DFT results

Task: estimate the DFT-HSE06 result for interstitial Cr in In3AlAs4 in P-43m (an ordered alloy).
Answer: nearest-neighbour Cr–As distance, charge state +2 2.56 Å and nearest-neighbour Cr–As distance, charge state +1 2.61 Å

Task: estimate the rev-vdW-DF2 result for Ru(chd) adsorbed on Ru/Si-terminated CsCl-type RuSi(110) (chd: 1,3-cyclohexadiene) (remark: this method missed its lab check).
Answer: formation energy, ΔE_form, using solid Ru, CH4 gas and H2 gas as references 5.84 eV

Q: What does r2SCAN+rVV10 give for an N atom (bonded to 3 Si, and to Mo of the surface) of intact adsorbed trisilylamine on clean Mo(110) (surface concentration Γ = 0.89 nm⁻²) (remark: partly dissociated, with a bond stretched by over 18%; at best metastable, as a reacted form is lower)?
A: The internuclear distance of the nitrogen-silicon bond is 1.82 Å, the length of the N-Mo bond to the substrate is 2.27 Å and the height along the surface normal, measured from the adsorbate-free slab's topmost heavy atom is 2.2 Å.

Task: estimate the LAK with a full core hole on r2SCAN geometries result for an O atom (neighbours Zn at 1.95 Å (which has 4 O), Zn at 2.01 Å (4 O), In at 2.04 Å (4 O), Zn at 2.34 Å (5 O); 3.06 Å from the defect) at an O vacancy (charge 0; the missing O was bonded to 3 In and 1 Zn; nearest metals Zn at 1.7 Å, In at 2.1 Å, In at 2.1 Å, In at 2.6 Å and In at 3.5 Å) in amorphous In-Ga-Zn oxide (In:Ga:Zn = 2:1:1) (1 eV broadening, energy scale calibrated to ZnO's measured peak) (remark: not checked against measurements; a learned potential made the glass).
Answer: σ_peak (O K-edge absorption, 1st of 2 peaks) 1.08 Mb and peak absorption cross section at the oxygen K edge (2nd peak out of 2) 0.57 Mb

Q: What does HSE06 on r2SCAN geometries give for a Ga atom (bonded to 4 O; 3.81 Å from the defect) at an O vacancy (charge +2; the missing O was bonded to 2 In and 1 Ga; nearest metals In at 2.3 Å, In at 2.5 Å, Ga at 3.0 Å, In at 3.2 Å and Ga at 3.4 Å) in non-crystalline InGaZnO4 (remark: such values missed their lab check; a learned potential made the glass)?
A: The ⁷¹Ga QCC (C_Q) is -6.9 MHz.

Task: estimate the CCSD(T)//ωB97X-D3(BJ) result for the removal of CO from gaseous Mo(C2H4)(CO) to leave Mo(C2H4) (remark: not checked against measurements; a ground state's spin is unsure).
Answer: bond strength (BDE, 0 K) 1.12 eV

Q: What does r2SCAN + Boltzmann transport with a constant mean free path give for antiperovskite Sc3InC (r2SCAN-optimized geometry) (remark: this method missed its lab check; its Fermi surface is small, so slight doping could change this greatly)?
A: The low-field ordinary Hall constant at 295 K (positive if hole-like) is -147 ×10⁻¹⁰ m³/C.

Task: estimate the scalar-relativistic r2SCAN result for the H–Os pair (neutral atoms, isolated) (lowest state found, E(AB) − E(A) − E(B)) (remark: not checked against measurements).
Answer: interatomic potential energy U(r) at r = 0.3 Å 508.8 eV, interatomic potential energy U(r) at r = 0.35 Å 350.2 eV and interatomic potential energy U(r) at r = 0.4 Å 248.5 eV

Q: What does r2SCAN+rVV10 + harmonic transition-state theory on rescaled rev-vdW-DF2 geometries and vibrations give for outward diffusion of H at the Co/Si-terminated CoSi(100) surface (the most weakly bound atom of an adsorbed layer of 10.3 H atoms/nm² (8 per cell), with the others left on the surface, from its most stable site up to 2.15 Å deep to that on the surface, no tunneling) (remark: not checked against measurements; the slab may have a lower magnetic state; metastable, as a structure with two adatoms bonded lies lower; rough, as the saddle is mainly a motion of other atoms; almost no barrier, so only a formal rate)?
A: The log₁₀[k(200 °C)/s⁻¹] is 13.0, the log₁₀[k(300 °C)/s⁻¹] is 13.1 and the log₁₀[k(400 °C)/s⁻¹] is 13.1.

Q: What does ωB97M-V//ωB97X-D3(BJ) give for the gas-phase reaction WCl5 + SiH(OSiH3)3 → W(Si(OSiH3)3)Cl4 + HCl (second reactant: a molecular model of a hydride; surface modeled: silica) (remark: another of the model's groups binds in the highest saddle, which may lie too low)?
A: The Eckart tunneling coefficient of the highest-lying transition state at 100 °C is 1, the Eckart tunneling coefficient of the highest-lying transition state at 200 °C is 1, the Eckart tunneling coefficient of the highest-lying transition state at 300 °C is 1 and the Eckart tunneling coefficient of the highest-lying transition state at 400 °C is 1.

Task: estimate the rev-vdW-DF2//r2SCAN+rVV10 result for bis(2,4-dimethylpentadienyl)ruthenium adsorbed on amorphous MoO3 with an OH density of 4.1 nm⁻², as a model of native Mo oxide (cell footprint 1.46 nm²) (remark: not checked against measurements; a structure isn't fully relaxed; includes a surface proton's move; its electronic state is in doubt; one patch of a glass that a learned potential made).
Answer: adsorption energy for molecular (undissociated) adsorption, negative if favorable -1.34 eV

Task: estimate the DLPNO-CCSD(T)/CBS//B3LYP-D4 plus ωB97M-V/SMD solvation result for the aqueous-phase reaction of HF2⁻ with Si(SiH3)2F-SiH3 (Si cluster model) that breaks the Si-Si bond (3 additional explicit water molecules, 1 M etchant, associative pathway, not the lowest path found) (remark: this method missed its lab check; rough, as a constrained structure stands in for a saddle).
Answer: Gibbs free energy barrier at 25 °C (largest rise from the reactants or any preceding minimum) 89.4 kJ/mol

Q: What does r2SCAN+rVV10 give for the reaction Hf-O + HBr → Hf-Br + H-O of one molecule with one Hf-O bond in glassy HfO2 (at one 2.21 Å bond picked as typical, with the attacked Hf bonded to 6 O, and the leaving O to 4 Hf at angles of 92°, 97° and 121° to the bond, in the product) (remark: a learned potential made the glass; other bonds change too; the molecule falls apart with no barrier)?
A: The Bader charge on the attacked Hf atom is 2.60 e, the Bader charge on the leaving O atom is -1.31 e, the QTAIM charge of the molecule's Br atom is -0.61 e and the Bader charge of the transferred hydrogen is 0.63 e.

Task: estimate the r2SCAN on r2SCAN+rVV10 geometries result for a substrate-free ZrO2 film 5 cation layers thick, cut parallel to the (112) plane of the tetragonal P42/nmc crystal (clean slab with symmetry constraints, indexed to a 3.6 × 3.6 × 5.2 Å bulk cell) (remark: not checked against measurements).
Answer: energy of the parent bulk crystal relative to the bulk monoclinic (P21/c) phase 79.8 meV per cation

Q: What does optB88-vdW//r2SCAN+rVV10 give for the reaction [C7H5O]* + HfCp(NMe2)3 → NMe2* + [C7H5O]Hf(C5H5)(NMe2)2* (HfCp(NMe2)3 = (cyclopentadienyl)tris(dimethylamido)hafnium) at a full inhibitor layer of benzaldehyde (bound by benzaldehyde → C7H5O* + ½ H2; 2.5 per nm²), less one molecule per cell, on clean Ru(0001) (cell footprint 1.57 nm²) (remark: not checked against measurements)?
A: The reaction energy with the products still adsorbed, referenced to the separated reactants is -1.34 eV.

Q: What does DFT (LDA) give for layered hexagonal (held flat) AlN with Mg on 16.7% of the cation sites and Ta on 8.33% of the cation sites (clamped to the wurtzite phase's (0001) plane at +2% biaxial strain, one quasi-random Al36Mg8Ta4N48 cell) (remark: not checked against measurements)?
A: The energy relative to the wurtzite film is 146.4 meV per formula unit.

Q: What does r2SCAN+rVV10 give for hydroxylated wurtzite ZnO(0001) (5.6 bridging OH/nm²) with 0.9 OH/nm² exchanged for Cl (simulation cell with a 1.08 nm² cross-section parallel to the surface) (remark: a rebuilt layer, which a real surface needn't reach; the polar slab has an unscreened field)?
A: The valence band maximum of the slab's upper half relative to vacuum is -4.97 eV and the LUMO energy of the top half of the slab with respect to the vacuum level is -3.36 eV.

Q: What does r2SCAN molecular dynamics give for a recoiling O atom in Al2O3 (corundum structure, bonded to 4 Al, 190-atom cell at 0 K, kicked about 3° off [11-20], 24° from pointing at a bonded neighbour, on a line that passes 0.2 Å from the O atom 4.8 Å ahead, one trajectory after a recoil of 42.8 eV)?
A: The distance of the primary knock-on atom (PKA) from its initial position at 2.51 fs is 0.56 Å, the distance of the primary knock-on atom (PKA) from its initial position at 4.18 fs is 0.89 Å, the distance of the primary knock-on atom (PKA) from its initial position at 5.55 fs is 1.09 Å, the distance of the primary knock-on atom (PKA) from its initial position at 8.64 fs is 1.43 Å, the distance of the primary knock-on atom (PKA) from its initial position at 12.67 fs is 1.86 Å and the distance of the primary knock-on atom (PKA) from its initial position at 18.28 fs is 2.41 Å.

Task: estimate the DFT-r2SCAN result for a Ga atom (bonded to 5 O; to 4 O without the defect; 3.95 Å from the defect) at interstitial H (charge -1; as a hydroxyl; nearest metals Ga at 2.3 Å, In at 2.4 Å, Ga at 2.6 Å, Zn at 2.6 Å and In at 2.6 Å) in amorphous 1:2:1 indium-gallium-zinc oxide (remark: such values missed their lab check; a learned potential made the glass; metals trap two of the electrons, and in HSE06 such forms are almost never as stable as charge +1; includes a lasting rearrangement of the glass).
Answer: ⁷¹Ga QCC (C_Q) -20.2 MHz and asymmetry parameter η of the electric field gradient tensor 0.37

Task: estimate the r2SCAN+rVV10 result for layered hexagonal phase of GaN containing zinc at 4.17% and niobium at 2.08% of the cation sites, constrained to stay flat (σ = 0, single SQS configuration, Ga45Zn2NbN48) (remark: not checked against measurements).
Answer: a 3.308 Å and lattice constant c 4.719 Å

Task: estimate the RPBE result for a 4-atom Co cluster on Co(0001) (lowest form found, unreacted with the surface) (remark: the same calculation in r2SCAN+rVV10 missed its lab check).
Answer: energy released per atom when isolated adatoms aggregate into the cluster (positive if exothermic) 0.30 eV, energy required to detach a single atom from the cluster onto the bare surface as an isolated adatom 0.50 eV, formation energy per atom relative to the bulk metal 0.69 eV, binding energy per atom relative to free atoms (positive = bound) 3.66 eV and energy cost of dividing into two surface-bound clusters with 2 and 2 atoms 0.89 eV

Task: estimate the r2SCAN + Boltzmann transport with a constant mean free path result for CaIrSi3 in I4mm, no. 107 (r2SCAN-optimized geometry) (remark: this method missed its lab check).
Answer: ordinary low-field Hall coefficient RH for B ∥ a at 295 K (negative for electrons) 3.09 ×10⁻¹⁰ m³/C, ordinary weak-field Hall coefficient at 295 K with the field along the c axis (negative for electron-like carriers) -0.050 ×10⁻¹⁰ m³/C and ordinary RH at 295 K (low-field limit, directional average, negative if electron-like) 2.04 ×10⁻¹⁰ m³/C

Q: What does DFT-HSE06 give for a missing boron atom in hexagonal BN (at the measured lattice, charge -2, spin 1/2, about Cs symmetry, nucleus: N with 2 B at 1.39 to 1.40 Å, with the most spin, mean of 2 alike) (remark: the sign means little, as η is near 1)?
A: The CQ(¹⁴N) is -0.80 MHz and the ηQ is 0.97.

Task: estimate the HSE06 (as a correction to r2SCAN forces) result for cubic BP.
Answer: lattice constant a 4.516 Å
Experimentally, it has a = 4.538 Å (zincblende, 298 K).

Task: estimate the ωB97M-V//ωB97X-D3(BJ) result for the gas-phase dissociative ionization e⁻ + WF5(OEt) → WF5⁺ + OEt + 2 e⁻ (remark: not checked against measurements; a structure keeps a stray imaginary mode).
Answer: Eth (thermochemical, 0 K) 12.91 eV

Task: estimate the PBEsol + Boltzmann transport with a constant mean free path result for CaPdAl in Pbcm, no. 57 (DFT-r2SCAN optimised structure, c0 < a0 < b0) (remark: the same calculation in r2SCAN missed its lab check; so anisotropic that a polycrystal's value can lie far from the mean).
Answer: apparent carrier concentration from the magnitude of the mean Hall coefficient at 295 K 1.49 ×10²² cm⁻³ and Hall mobility at 295 K normalized to a 1 nm mean free path 2.15 cm²/Vs

Q: What does r2SCAN-D4//ωB97X-D3(BJ) give for the gas-phase dissociative ionization e⁻ + BCl2(OEt) → BCl(OEt) + Cl⁺ + 2 e⁻ (remark: not checked against measurements)?
A: The Eth (thermochemical, 0 K) is 18.04 eV.

Q: What does r2SCAN-D4/SMD//B3LYP-D4 with no outer waters give for the aqueous conversion of [CuI(H2O)3] (distorted tetrahedral, singlet) to [CuI(H2O)2] (trigonal planar, singlet) (reaction balanced with liquid water) (remark: not checked against measurements)?
A: The ΔG⦵ at 25 °C is -5.1 kJ/mol.

Q: What does rev-vdW-DF2 give for CH3Cl adsorbed on Al-terminated γ-TiAl(110) (remark: this method missed its lab check on binding energies)?
A: The free energy of adsorption with harmonic vibrational contributions at 200 °C and 10 Pa is 0.69 eV, the free energy of adsorption with harmonic vibrational contributions at 300 °C and 10 Pa is 0.89 eV and the free energy of adsorption with harmonic vibrational contributions at 400 °C and 10 Pa is 1.09 eV.

Task: estimate the r2SCAN+rVV10 on rescaled r2SCAN geometries result for a chlorine interstitial defect in PtAl2 in Fm-3m, no. 225 (P_HCl = P_H2 = 1 bar, solid solution only, compounds not considered) (remark: not checked against measurements; a lower, broken-up form of the interstitial isn't counted).
Answer: base-10 logarithm of the solid solubility of chlorine at 100 °C in atoms per matrix atom -45.8, base-10 logarithm of the solid solubility of chlorine at 400 °C in atoms per matrix atom -26.8 and base-10 logarithm of the solid solubility of chlorine at 800 °C in atoms per matrix atom -17.8

Q: What does r2SCAN+rVV10 give for wurtzite Al0.67Sc0.33N with 8.33% La on the cation sublattice ((0001) thin film under -2% biaxial strain, one quasirandom Al28Sc16La4N48 supercell) (remark: this method missed its lab check)?
A: The ordinary component of the high-frequency dielectric tensor, E ⊥ c is 5.47 and the εzz^∞ (z ∥ c) is 5.57.

Task: estimate the r2SCAN+rVV10 result for benzene adsorbed on bare cubic TaN(100), distorted (0.65 intact molecules per nm²) (remark: the thin slab distorts; the surface is metastable, as it has a lower form).
Answer: Q_Bader(adsorbate), net -0.97 e and work function change upon adsorption -0.07 eV